First-principles data

[optB86b-vdW on r2SCAN geometries] ZrB₂ (zirconium boride) in P6/mmm, dissolved Fe, chemical-potential range limited by precipitation of the pure elements or by vacancies forming spontaneously, without other compounds as competing phases (remark: the same calculation in r2SCAN missed its lab check; may not be converged with the cell's size; this route is in doubt): equilibrium activation energy of diffusion by Zr vacancies, from its most stable site (Zr-rich) = 11.69 eV, equilibrium activation energy of diffusion by Zr vacancies, from its most stable site (B-rich) = 6.82 eV
[optB86b-vdW on r2SCAN geometries] ZrN (zirconium(III) nitride) in Fm3̄m, dissolved Sb, chemical-potential range limited by precipitation of the pure elements or by vacancies forming spontaneously, without other compounds as competing phases (remark: the same calculation in r2SCAN missed its lab check): equilibrium activation energy of diffusion by Zr vacancies, from its most stable site (Zr-rich) = 7.27 eV, equilibrium activation energy of diffusion by N vacancies, from its most stable site (Zr-rich) = 2.99 eV, equilibrium activation energy of diffusion by Zr vacancies, from its most stable site (N-rich) = 3.83 eV, equilibrium activation energy of diffusion by N vacancies, from its most stable site (N-rich) = 10.82 eV